1. tetragonal Bi3 Ca3 Rh2 [P4/mmm, #123]: r2SCAN+rVV10, with independent particles thin-film extinction coefficient (k) at λ = 193 nm 2.13, n (film, λ = 193 nm) 1.55, thickness needed to block 193 nm light to OD 3 51 nm
2. rhombohedral As2 Ge1 S4 [R$\bar{3}$m, #166]: r2SCAN with the gap of HSE06, with independent particles thin-film extinction coefficient (k) at λ = 193 nm 1.84, n (film, λ = 193 nm) 0.95
3. double perovskite La$_2$CuIrO$_6$ [P2$_1$/c, #14]: r2SCAN, with independent particles thin-film extinction coefficient (k) at λ = 193 nm 0.87, n (film, λ = 193 nm) 2.35, thickness needed to block 193 nm light to OD 3 119 nm
4. Mg11V6O26 [P-1]: r2SCAN+U with the gap of HSE06, with independent particles thin-film extinction coefficient (k) at λ = 193 nm 0.84, n (film, λ = 193 nm) 2.21
5. cubic Cu1 Li1 [Fd$\bar{3}$m, #227]: r2SCAN, with independent particles thin-film extinction coefficient (k) at λ = 193 nm 1.23, n (film, λ = 193 nm) 0.61, thickness needed to block 193 nm light to OD 3 95 nm
6. hexagonal Al3 Ir1 [P6$_3$/mmc, #194]: r2SCAN, with independent particles thin-film extinction coefficient (k) at λ = 193 nm 2.96, n (film, λ = 193 nm) 2.34, thickness needed to block 193 nm light to OD 3 35 nm
7. tetragonal Bi1 O2 Sc2 [I4/mmm, #139]: r2SCAN, with independent particles thin-film extinction coefficient (k) at λ = 193 nm 1.09, n (film, λ = 193 nm) 1.44
8. ScCu2Si2 [I4/mmm]: r2SCAN, with independent particles thin-film extinction coefficient (k) at λ = 193 nm 2.43, n (film, λ = 193 nm) 1.53
9. Zr4CuZn [P4/mcc]: r2SCAN, with independent particles thin-film extinction coefficient (k) at λ = 193 nm 1.67, n (film, λ = 193 nm) 1.09
10. trigonal Hf1 In1 N1 Ti1 [P$\bar{3}$m1, #164]: r2SCAN, with independent particles thin-film extinction coefficient (k) at λ = 193 nm 2.00, n (film, λ = 193 nm) 1.46
11. Ir2SnSb [Pmc21]: r2SCAN+rVV10, with independent particles thin-film extinction coefficient (k) at λ = 193 nm 2.59, n (film, λ = 193 nm) 1.97, thickness needed to block 193 nm light to OD 3 40 nm
12. tetragonal Ho1 Mn2 Si2 [I4/mmm, #139]: r2SCAN, with independent particles thin-film extinction coefficient (k) at λ = 193 nm 1.92, n (film, λ = 193 nm) 2.13
13. MoFe$_2$ Laves phase: r2SCAN, with independent particles thin-film extinction coefficient (k) at λ = 193 nm 2.28, n (film, λ = 193 nm) 0.86